crystal	symmetry	functional	bandgap pressure coefficient α$_{P}$ [meV/GPa]	calculated slope of E$_{g}$ versus the natural logarithm of volume [eV]	calculated rate of change of the minimum vertical gap with the natural logarithm of volume [eV]	bulk modulus of elasticity [GPa]
LaAgTe2	P21/c	r2SCAN+rVV10	-45.5	2.05	2.05	45.0
TlTaSe3	Pnma	r2SCAN+rVV10	-128	4.41	4.09	34.5
CH$_{2}$ClHgN$_{5}$	#14	r2SCAN+rVV10	36.3	-1.14	-1.56	31.4
AgHfO(PO$_{4}$)	#15	r2SCAN	-4.6	0.41	0.41	90.1